We ran r²SCAN on Fr2AgCuF6 (space group No. 139) and found that its largest magnetic moment from the spin density integrated over an atomic sphere is 1.10 Bohr magnetons.
When Fe(NH3)2C2O4 (space group C2/c) is calculated with r²SCAN+U+rVV10, the largest magnetic moment from the spin density integrated over an atomic sphere is 3.50 Bohr magnetons.
Experiment gives CaFe2O4 (Pnma) an ordered moment of 4 μB (for Fe, 4.2 K). We ran r²SCAN+U on CaFe2O4 (space group Cmcm) and found that its largest magnetic moment from the spin density integrated over an atomic sphere is 3.88 Bohr magnetons and its stabilization energy of the best altermagnetic state over the best competing magnetic state is -59 meV per magnetic atom.
When AgNiSe3 (space group No. 12) is calculated with r²SCAN, the largest magnetic moment from the spin density integrated over an atomic sphere is 0.68 Bohr magnetons.
When Ca2FeNbO6 (space group No. 14) is calculated with r²SCAN+U, the largest magnetic moment from the spin density integrated over an atomic sphere is 4.01 Bohr magnetons and the stabilization energy of the best altermagnetic state over the best competing magnetic state is -13 meV per magnetic atom.
When Tl3MnIn3I8 (space group No. 166) is calculated with r²SCAN+U+rVV10, the largest magnetic moment from the spin density integrated over an atomic sphere is 4.66 Bohr magnetons.
When CrMo2Te2Se4 (space group No. 7) is calculated with r²SCAN+rVV10, the largest magnetic moment from the spin density integrated over an atomic sphere is 2.83 Bohr magnetons.
We ran r²SCAN on KFePt3O8 (space group No. 8) and found that its largest magnetic moment from the spin density integrated over an atomic sphere is 3.80 Bohr magnetons.
When GdCu4Ag (space group No. 216) is calculated with r²SCAN, the largest magnetic moment from the spin density integrated over an atomic sphere is 7.08 Bohr magnetons.
We ran r²SCAN on Ac3Tc2O10 (space group No. 12) and found that its largest magnetic moment from the spin density integrated over an atomic sphere is 0.21 Bohr magnetons.
We ran r²SCAN on U3Co2Ge7 (space group No. 65) and found that its largest magnetic moment from the spin density integrated over an atomic sphere is 2.40 Bohr magnetons.
When Li4AlRuO6 (space group No. 5) is calculated with r²SCAN, the largest magnetic moment from the spin density integrated over an atomic sphere is 1.59 Bohr magnetons.
When CaCuPu2O8 (space group No. 65) is calculated with r²SCAN+U, the largest magnetic moment from the spin density integrated over an atomic sphere is 1.93 Bohr magnetons.
When VZn5 (space group Cmmm) is calculated with r²SCAN, the largest magnetic moment from the spin density integrated over an atomic sphere is 1.91 Bohr magnetons.
When Hf3ZrMn2 (space group No. 123) is calculated with r²SCAN, the largest magnetic moment from the spin density integrated over an atomic sphere is 3.55 Bohr magnetons.
We ran r²SCAN on Ra2GdAmO6 (space group No. 225) and found that its largest magnetic moment from the spin density integrated over an atomic sphere is 6.83 Bohr magnetons.